At the DFT-r2SCAN level, Nb3In6Si (C2/m, monoclinic) shows a formation energy from the elements of -0.17 eV/atom. According to DFT-r2SCAN, FeBe4Si (F-43m, cubic) has a formation energy from the elements of -0.16 eV/atom. According to DFT-r2SCAN, AuGeN (P63mc, hexagonal) has a formation energy from the elements of 0.00 eV/atom. At the r2SCAN+rVV10 level, TlAcS2 (P4/mmm, tetragonal) shows a formation energy from the elements of -1.57 eV/atom. At the DFT-PBEsol level, ditungsten boride (W2B) (I4/mcm, tetragonal) shows a formation energy from the elements of -0.30 eV/atom. When it is measured, the formation enthalpy is -65.3 kJ/mol (tetragonal C16 CuAl2-type, 298 K). At the DFT-r2SCAN level, LaVMn2 (Cmcm, orthorhombic) shows a formation energy from the elements of -0.08 eV/atom. According to DFT-r2SCAN, Mg7Mn5V4O16 (P-4m2, tetragonal) has a formation energy from the elements of -2.42 eV/atom. According to DFT-r2SCAN, B4N4Se3 (P2, monoclinic) has a formation energy from the elements of -0.99 eV/atom. According to DFT-r2SCAN, Rb2KZrSeClF4 (P4mm) has a formation energy from the elements of -2.95 eV/atom. According to DFT-r2SCAN, WNiBe (Pnma, orthorhombic) has a formation energy from the elements of -0.19 eV/atom. According to r2SCAN+rVV10, YMnTe3 (P4/nmm) has a formation energy from the elements of -0.99 eV/atom. According to r2SCAN+U+rVV10, bismuth scandate (BiScO3) (P21/c, monoclinic) (nonmagnetic calculation) has a formation energy from the elements of -2.64 eV/atom. At the DFT-r2SCAN level, Hf3Cr2GaN (Fd-3m) shows a formation energy from the elements of -0.69 eV/atom. According to DFT-r2SCAN, La5YGe4 (I-4, tetragonal) has a formation energy from the elements of -0.87 eV/atom. According to r2SCAN+U, NiInAlO4 (Imma, orthorhombic) has a formation energy from the elements of -2.23 eV/atom. According to r2SCAN+U, Sc2Ti3IrO12 (P2/c, monoclinic) has a formation energy from the elements of -2.90 eV/atom. According to r2SCAN+rVV10, Sr2HgTl (Fm-3m, cubic) has a formation energy from the elements of -0.56 eV/atom. According to r2SCAN+rVV10, BeGe2P2 (P-3m1, trigonal) has a formation energy from the elements of -0.10 eV/atom. At the DFT-HSE06 level, GaV2O4 (I-4m2, tetragonal) shows a formation energy from the elements of -2.47 eV/atom. According to DFT-r2SCAN, FePdPtCr2Te4 (P3m1, trigonal) has a formation energy from the elements of -0.21 eV/atom. According to DFT-r2SCAN, Be2AlO2N (P3m1, trigonal) has a formation energy from the elements of -2.44 eV/atom. At the DFT (LDA) level, ZrNb3Mn4Si4 (P-62m, hexagonal) shows a formation energy from the elements of -0.61 eV/atom. At the DFT-r2SCAN level, Cu4IrO4 (Pmm2) shows a formation energy from the elements of -0.64 eV/atom. At the DFT-r2SCAN level, FeSn2Ge (P-3m1) shows a formation energy from the elements of 0.05 eV/atom. At the r2SCAN+U level, Mg2TiO3 (P-3m1, trigonal) shows a formation energy from the elements of -2.85 eV/atom. According to DFT-r2SCAN, Zn3GaN3 (P21/c, monoclinic) has a formation energy from the elements of -0.17 eV/atom. At the DFT-r2SCAN level, AgAlTi2O6 (Pnma, orthorhombic) shows a formation energy from the elements of -2.76 eV/atom. At the r2SCAN+rVV10 level, FeGeS2 (Pnma, orthorhombic) shows a formation energy from the elements of -0.38 eV/atom. At the r2SCAN+U level, CuMoF5 (C2/c, monoclinic) shows a formation energy from the elements of -2.35 eV/atom. At the DFT-r2SCAN level, LaGa3N4 (Pbca) (no spin) shows a formation energy from the elements of -0.73 eV/atom. At the DFT-r2SCAN level, Pt8CrO4(SO4)7 (P-4, tetragonal) shows a formation energy from the elements of -1.02 eV/atom. At the DFT-r2SCAN level, MnAl2 (P4/mmm, tetragonal) shows a formation energy from the elements of -0.16 eV/atom.